Simulation summary

1. polar Pca2₁ phase of Hf$_{0.5}$Zr$_{0.5}$O$_{2}$ with 6.25 cat.% Ho and compensating vacancies on 1.56% of O sites, zero stress, one Hf$_{15}$Zr$_{15}$Ho$_{2}$O$_{63}$ SQS supercell, coherent switching, oxygen moving across the cation planes, Pbcm pathway: r2SCAN (remark: the same calculation in r2SCAN+rVV10 missed its lab check; real films switch at far lower fields) intrinsic coercive field from the path's steepest slope (forward) 17.9 MV/cm, intrinsic coercive field from the path's steepest slope (backward) 16.9 MV/cm
2. amorphous In-Zn oxide (In:Zn = 1:2), O atom (neighbours In at 2.05 Å (which has 5 O), Zn at 2.07 Å (5 O), In at 2.07 Å (6 O), Zn at 2.31 Å (4 O); 2.65 Å from the defect) at interstitial H (charge -1; as H on metal; nearest metals Zn at 1.7 Å, Zn at 1.8 Å, In at 2.9 Å, Zn at 3.0 Å and Zn at 3.2 Å): HSE06 on r2SCAN geometries (remark: such values missed their lab check; a learned potential made the glass; usually not the lowest form at this charge) quadrupole coupling C_Q of ¹⁷O -2.68 MHz, field-gradient asymmetry η 0.63
3. Al2 As1 Sb1 in P$\bar{4}$m2, substitutional Ir on the Al site, ordered phase of the alloy: HSE06 zero phonon line (electron capture at charge +1) 1.06 eV, relaxation energy (electron capture at charge +1) 0.18 eV, mean phonon energy (electron capture at charge +1) 26 meV, lower bound on the Huang Rhys factor (electron capture at charge +1) 6.9, classical barrier to nonradiative capture (electron capture at charge +1) 1.09 eV, emission peak if radiative (electron capture at charge +1) 0.88 eV
4. h-BN, substitutional Mg on the B site, at the measured lattice, charge 0, spin 1/2, about C1 symmetry, nucleus: N with 2 B at 1.39 to 1.41 Å and 1 Mg at 1.93 Å, 2.72 Å from the atom with the most spin: DD-PBE0 on HSE06 geometries isotropic ¹⁴N hyperfine coupling a 25.9 MHz, axial ¹⁴N hyperfine coupling b (A∥ = a + 2b) 9.46 MHz, quadrupole coupling eQVzz/h of ¹⁴N -1.81 MHz, net spin on the atom (in its Voronoi cell) 0.176 electrons